According to r2SCAN+rVV10, an m-Hf0.5Zr0.5O2 (110) slab in vacuum (P21/c, 8 cation layers) (alternating Hf and Zr planes, 2×1 supercell, clean surfaces) (remark: not checked against measurements) has a mean cation q_Bader (cation layer 1 from the higher-E_vac face) of 2.59 e, a mean cation q_Bader (cation layer 2 from the higher-E_vac face) of 2.64 e, a mean cation q_Bader (cation layer 3 from the higher-E_vac face) of 2.66 e, a mean cation q_Bader (cation layer 4 from the higher-E_vac face) of 2.66 e, a mean cation q_Bader (cation layer 5 from the higher-E_vac face) of 2.66 e and a mean cation q_Bader (cation layer 6 from the higher-E_vac face) of 2.66 e. At the r2SCAN+rVV10 level, a substrate-free HfO2 film 4 cation layers thick, cut parallel to the (101) plane of the tetragonal P42/nmc crystal (bare slab, Miller indices for a 3.6 × 3.6 × 5.2 Å cell) (remark: not checked against measurements) shows an average Bader charge on the cations of cation plane 1, counting inwards from the surface (mean of the two sides) of 2.67 e and an average Bader charge on the cations of cation plane 2, counting inwards from the surface (mean of the two sides) of 2.68 e.